Calculated properties

[r2SCAN+D3(BJ)] CuLi₄PBrCl [Imm2, no. 44]: harmonic mean of the directional hole effective masses = 0.841 m0
[DFT (PBEsol)] ZnRbK₃As₂ [R3m, no. 160]: harmonic mean of the directional hole effective masses = 1.994 m0, isotropic shear modulus μ (Hill approximation) = 7.81 GPa, modulus of elasticity (Hill average) = 20.13 GPa, C11 = 28.75 GPa, C12 = 9.92 GPa
[DFT (r2SCAN)] In₂HgTeSe₃ [Cm, no. 8] (remark: doubtful): harmonic mean of the directional hole effective masses = 0.269 m0
[DFT (r2SCAN)] In₃Na₃Se₄S₂ [C2/m, no. 12] (remark: doubtful): harmonic mean of the directional hole effective masses = 0.620 m0
[PBEsol+U] CaZnSi2N4 [I-4] (remark: doubtful): harmonic mean of the directional hole effective masses = 2.597 m0
[DFT (LDA)] Mg2SeTe [P4/mmm]: harmonic mean of the directional hole effective masses = 0.326 m0
[DFT (PBEsol)] Ca2La2O2S3 [C2/m] (remark: doubtful: it relaxed to a cell whose proportions differ from the given one's by over 8%): harmonic mean of the directional hole effective masses = 0.952 m0, isotropic shear modulus μ (Hill approximation) = 32.00 GPa, modulus of elasticity (Hill average) = 82.80 GPa, VRH Poisson's ratio = 0.294, longitudinal wave velocity of the polycrystalline aggregate = 5.266 km/s
[mTASK] Hg₄CdMg₂Te₇ [R3m, no. 160]: harmonic mean of the directional hole effective masses = 0.148 m0
[DFT (r2SCAN)] HgGeF6 [R-3] (remark: doubtful): harmonic mean of the directional hole effective masses = 3.277 m0
[DFT (r2SCAN)] GaBP₂ [Cm, no. 8]: harmonic mean of the directional hole effective masses = 0.319 m0, Γ-point frequency of the computational cell's topmost phonon branch = 735.9 1/cm, excess enthalpy over a mechanical mixture of P63mc GaP and P63mc BP = 136.9 meV atom⁻¹
[DFT (r2SCAN)] B₂Al₂NAs₃ [C2, no. 5]: harmonic mean of the directional hole effective masses = 0.255 m0, Γ-point frequency of the computational cell's topmost phonon branch = 764.3 1/cm
[r2SCAN+D3(BJ)] Ag4SSe [P4mm]: harmonic mean of the directional hole effective masses = 0.368 m0
[DFT (r2SCAN)] SrLaF5 [C2/c] (remark: doubtful): harmonic mean of the directional hole effective masses = 2.508 m0
[rVV10] ordered PdSi₀.₅Ge₀.₅S₄ [P-1, no. 2]: harmonic mean of the directional hole effective masses = 0.783 m0, isotropic shear modulus μ (Hill approximation) = 26.74 GPa, modulus of elasticity (Hill average) = 67.54 GPa, Γ-point frequency of the computational cell's topmost phonon branch = 389.8 1/cm, excess enthalpy over a mechanical mixture of C2/m PdSiS₄ and C2/m PdGeS₄ = 2.067 meV atom⁻¹, VRH Poisson's ratio = 0.263
[mBJ] B7N4P3 [I-4m2]: harmonic mean of the directional hole effective masses = 0.439 m0
[MS0] CaPbF₄ [I4₁/amd, no. 141]: harmonic mean of the directional hole effective masses = 2.987 m0
[SCAN+rVV10] Be3Mg3S5Te [P3m1]: harmonic mean of the directional hole effective masses = 0.377 m0
[DFT (r2SCAN)] LuSeCl [F-43m, no. 216]: harmonic mean of the directional hole effective masses = 0.624 m0, median optical transition energy E_med = 6.466 eV
[mTASK] Rb2ThAu2S4 [C2/m] (remark: doubtful): harmonic mean of the directional hole effective masses = 0.596 m0
[WC] AgKO₂ [C2/m, no. 12]: harmonic mean of the directional hole effective masses = 1.673 m0
[vdW-DF3-opt1] Ba2Sr4Se3Te3 [C2/m]: harmonic mean of the directional hole effective masses = 0.404 m0
[DFT (LDA)] PSe₂S₃F [P1, no. 1] (remark: doubtful: it relaxed to a cell whose proportions differ from the given one's by over 8%): harmonic mean of the directional hole effective masses = 0.567 m0
[MGGAC] SnSi5 [Cmc21]: harmonic mean of the directional hole effective masses = 0.337 m0
[DFT (LDA)] SrNaP [P-62m, no. 189]: harmonic mean of the directional hole effective masses = 0.292 m0
[r2SCAN+SOC] SnMgNa₂Br₆ [R3, no. 146]: harmonic mean of the directional hole effective masses = 3.558 m0
[MS-PBEl] Be2Mg2STe3 [Pmm2]: harmonic mean of the directional hole effective masses = 0.452 m0
[DFT (r2SCAN)] TlNa₂KBrCl₃ [Pm, no. 6]: harmonic mean of the directional hole effective masses = 1.310 m0, Γ-point frequency of the computational cell's topmost phonon branch = 175.5 1/cm, excess enthalpy over a mechanical mixture of P2/m KNa₂TlCl₄ and P2/m KNa₂TlBr₄ = 3.659 meV atom⁻¹
[DFT (PBEsol)] LiAlSnS4 [I-4] (remark: doubtful): harmonic mean of the directional hole effective masses = 1.599 m0
[BEEF-vdW] PN2Br5 [P1] (remark: doubtful): harmonic mean of the directional hole effective masses = 7.460 m0
[r2SCAN+rVV10] ZrHf2S2Se4 [C2]: harmonic mean of the directional hole effective masses = 0.606 m0
[DFT (r2SCAN)] ordered Rb₀.₅Na₀.₅TlBr₀.₅Cl₁.₅ [Pm, no. 6] (remark: doubtful): harmonic mean of the directional hole effective masses = 1.305 m0
[BEEF-vdW] K2TeI4 [I4/mmm]: harmonic mean of the directional hole effective masses = 3.886 m0, isotropic shear modulus μ (Hill approximation) = 4.12 GPa, modulus of elasticity (Hill average) = 10.70 GPa, C11 = 22.78 GPa, C12 = 5.01 GPa